Simulation summary

The Zn$_\text{Sn}$–Zn$_\text{Sn}$ pair in rutile SnO$_2$ (charge -3, spin 1/2, about Cs symmetry, nucleus: Sn with 6 O at 2.00 to 2.08 Å, 4.66 Å from the atom with the most spin) was studied in DFT-HSE06 (remark: the isotropic part lacks core polarization), where its principal ¹¹⁹Sn hyperfine value (smallest in size) equals 26.4 MHz, its principal ¹¹⁹Sn hyperfine value (middle in size) equals 26.5 MHz and its principal ¹¹⁹Sn hyperfine value (largest in size) equals 28.1 MHz.